Computed values

orthorhombic intermetallic CoRh (Amm2)
functional: HSE06
net moment: 1.58 μB per atom

orthorhombic CNTi3W (Imm2)
functional: r²SCAN
electron-phonon coupling constant λ: 0.377
electrons' mean free path at 300 K: 4.771 nm